DFT results

Task: estimate the GGA-PBEsol result for Mg3GeS4 [I-42m] (on the lattice of Mg3GeSe4).
Answer: static permittivity 11

Q: What does GGA-PBEsol give for Mn9Co2Pt [P-3m1] (remark: doubtful: the cell and its end members may not have kept one structure)?
A: The energy of mixing from Mn3Co and Mn3Pt in the Pm-3m structure is 16.56 meV/atom.